Simulation summary

Rb<sub>3</sub>BrF (No. 156) was studied in r²SCAN, where its least plasma energy over polarisations equals 0.07 eV, its share of sunlight that a flat surface absorbs equals 64 %, its plasmonic quality −ε1/ε2 at 633 nm equals 0.00, its reflectance at 633 nm equals 15 % and its transmittance of daylight through a film 10 nm thick equals 85 %.
Pt<sub>4</sub>VMg<sub>3</sub> (No. 139) (wavelength: 633, thickness: 10) was studied in r²SCAN, where its least plasma energy over polarisations equals 4.84 eV, its reflectance at 633 nm equals 63 %, its plasmonic quality −ε1/ε2 at 633 nm equals 0.47, its lightness L* equals 83, its redness a* equals -1 and its yellowness b* equals 6.
MgTh<sub>2</sub>Te (No. 225) (wavelength: 633, thickness: 10) was studied in GGA-PBEsol, where its least plasma energy over polarisations equals 3.85 eV, its reflectance at 633 nm equals 72 %, its plasmonic quality −ε1/ε2 at 633 nm equals 0.84, its lightness L* equals 87, its redness a* equals -1 and its yellowness b* equals 5.
PbInNa<sub>2</sub> (No. 47) (wavelength: 633, thickness: 10) was studied in GGA-PBEsol, where its least plasma energy over polarisations equals 5.53 eV, its reflectance at 633 nm equals 78 %, its plasmonic quality −ε1/ε2 at 633 nm equals 1.26, its lightness L* equals 92, its redness a* equals -8 and its yellowness b* equals 16.